First-principles data

| Compound | Symmetry | Case | Theory | Remark | Result |
|---|---|---|---|---|---|
| Co8 Mo1 Ti2 W1 | P3m1 | - | PBEsol | without LO-TO splitting | highest zone-center phonon 395 cm-1 |
| Ga1 Hf1 Rh1 | P-62m | - | HSE06 | - | volume 16.5 Å³/atom |
| Cs2 S4 Sc1 Y1 | P-3m1 | - | HSE06 | - | volume 27.4 Å³/atom |
| Cr4 Ga3 Nb1 | I4/mmm | - | MS1 | - | density of states within about 0.2 eV of the Fermi level 0.336 states/eV per atom; spin polarisation near the Fermi level -50.36 %; largest spin moment on one atom 2.546 μB |
| Al1 B2 Ga2 N5 | R3m | 9 GPa | vdW-DF3-opt2 | - | hole mass (harmonic mean over directions) 0.740 m_e |
| TlHgBr3 | Pm-3m | - | PET-OMAD-S (machine-learned potential) | - | volume 32.5 Å³/atom |
| P1 S2 Sc4 Se1 | P2/m | biaxially strained by -2% in the (100) plane | r2SCAN | - | longest distance from Se to its first shell of neighbours 2.718 Å; strain normal to the (100) plane 1.813 % |
| Ge1 Li2 S4 Sn1 | Cm | biaxially strained by -1% in the (100) plane | PBEsol | - | volume 20.4 Å³/atom |
| Mo5 Nb1 Ta4 | P4/mmm | shear strain of +1.5% between the [100] and [001] directions | r2SCAN | - | density of states within about 0.2 eV of the Fermi level 0.647 states/eV per atom; energy relative to the unstrained cell 0.407 meV/atom; shear stress 0.721 GPa |
| S1 Se5 Sn3 | Cm | - | MGGAC | doubtful | electron effective mass 0.38 m_e |
| Ca2 O4 Re1 | I4/mmm | cell parameters taken from Ca₂MnO₄ | r2SCAN+rVV10 | - | density of states within about 0.2 eV of the Fermi level 0.218 states/eV per atom |
| face-centered cubic Rh | - | [110] axis strained uniaxially by -1% | PBEsol | - | density of states within about 0.2 eV of the Fermi level 1.279 states/eV per atom; mean Fermi velocity 6.211 10⁵ m/s; energy relative to the unstrained cell 2.029 meV/atom; uniaxial stress, positive in tension -4.906 GPa |